DFT results

titanium disilicide (TiSi2) (Fddd), C54 crystal, b axis shortest and c longest, stretched parallel to [100], all but the axial stress relaxed by RPBE (remark: not checked against measurements) → ε_eng at peak tensile stress 11.6 %